The reaction O-H* + Hf(NMe2)4 → O-Hf(NMe2)3* + HNMe2 (Hf(NMe2)4 = tetrakis(dimethylamido)hafnium) at a full inhibitor layer of (dimethylamino)dimethyl(octyl)silane (bound by SiMe2(nOct)(NMe2) + H* → SiC10H23* + C2H7N; 2.8 per nm²) on amorphous SiO2 with 4.1 OH per nm² (1.45 nm² cell) was studied in r²SCAN+rVV10 (remark: not checked against measurements; one patch of a glass that a learned potential made; the slab has a lower form), where its energy of the adsorbed products relative to the separated reactants equals 1.65 eV.

The reaction O-H* + Si2H6 → O-SiH3* + SiH4 on a-HfO₂ (6.7 OH/nm²) (supercell area of 1.19 nm²) was studied in HSE06-D3(BJ)//r²SCAN+rVV10 (remark: not checked against measurements; one patch of a glass that a learned potential made), where its energy of the adsorbed products relative to the separated reactants equals -1.60 eV, its E(separated products) − E(separated reactants) equals -1.06 eV and its desorption energy E_des of the gas-phase product equals 0.54 eV.

Within r²SCAN+rVV10, the reaction HfCpCl3 → Hf(C5H5)Cl2* + Cl* (HfCpCl3 = trichloro(cyclopentadienyl)hafnium) at a full inhibitor layer of acetic acid (bound by AcOH → C2H3O2* + ½ H2; 6.7 per nm²) on clean copper (111) surface (supercell area of 1.48 nm²) (remark: not checked against measurements; the inhibitors move aside, over an unknown barrier) is found to have an energy of the adsorbed products relative to the separated reactants of -0.94 eV.